DFT results

With r2SCAN+SOC, we obtain for hexagonal Rh₃Ir (P6₃/mmc) a calculated band-gap energy of 0.00 eV.
With DFT (PBEsol), we obtain for monoclinic HfTiCSi (Pm) a calculated band-gap energy of 0.00 eV.
Calculations on tetragonal Zr₂Cu₂SiGeP₂ (P-4m2) (1/1 SL) with MS0 yield a calculated band-gap energy of 0.00 eV.
Calculations on rhombohedral Mg₂ScN (R-3m) with HSE06 hybrid DFT yield a calculated band-gap energy of 0.00 eV.